Computed values

NaSc2PaS6 (space group R3, rhombohedral) / HSE / computed smallest valence-to-conduction band separation at the same k-point 3.03 eV / computed band gap with SOC 2.90 eV / computed spin-orbit-corrected direct band-gap energy 2.94 eV
La5AcN6 (space group C2/m, monoclinic) / HSE / computed smallest valence-to-conduction band separation at the same k-point 0.72 eV / computed band gap with SOC 0.56 eV / computed spin-orbit-corrected direct band-gap energy 0.56 eV
cubic aluminum arsenide / GW (G0W0 from r2SCAN) / computed smallest valence-to-conduction band separation at the same k-point 3.22 eV / quasiparticle weight at the valence band maximum 0.78 / quasiparticle renormalization factor Z at the CBM 0.80 / computed band gap with SOC 2.42 eV / computed spin-orbit-corrected direct band-gap energy 3.12 eV [lab value: smallest direct gap = 3.0 eV (zincblende), band gap = 2.15 eV (zincblende, 298 K)]
SrFe(PO4)F2 (space group P21/c, monoclinic) / HSE / computed smallest valence-to-conduction band separation at the same k-point 3.62 eV
Cs3RuF7 (space group P4/mbm) / r²SCAN / computed smallest valence-to-conduction band separation at the same k-point 0.66 eV
8H hexagonal perovskite Ba2CrTaO6 / HSE / computed smallest valence-to-conduction band separation at the same k-point 3.92 eV / computed band gap with SOC 3.80 eV
Cu2AlF6 (space group Pnnm, orthorhombic) / HSE / computed smallest valence-to-conduction band separation at the same k-point 0.54 eV
CsAgTeF6 (space group P1, triclinic) / r²SCAN / computed smallest valence-to-conduction band separation at the same k-point 3.83 eV / computed band gap with SOC 3.69 eV
Na2BaCeSe4 (space group P2/m, monoclinic) / HSE / computed smallest valence-to-conduction band separation at the same k-point 1.68 eV / computed band gap with SOC 1.44 eV / computed spin-orbit-corrected direct band-gap energy 1.58 eV
SrZr(PO4)2 (space group P-3m1, trigonal) / HSE / computed smallest valence-to-conduction band separation at the same k-point 5.53 eV / computed band gap with SOC 5.42 eV
NaLiTiN2 (space group C2/m, monoclinic) / HSE / computed smallest valence-to-conduction band separation at the same k-point 3.29 eV / computed band gap with SOC 3.02 eV
NiPd(BO3)2 (space group R-3) / r2SCAN+U / computed smallest valence-to-conduction band separation at the same k-point 1.97 eV